Simulation summary

Compound & Space group & Case & Theory & Remark & Typical Fe–Fe nearest-neighbor distance [angstrom] & Typical distance d(Fe–Si) to the closest Si atom [angstrom] & Typical Si–Si nearest-neighbor distance [angstrom] \\
\hline
iron disilicide (FeSi2) & P4/mmm & vacancies created by randomly removing Si atoms, 9% Si-site defects, equivalent to 6.2 in every 100 lattice sites, spins initialized ferromagnetically & DFT (PBEsol) & not fully relaxed & 2.64 & 2.29 & 2.35 \\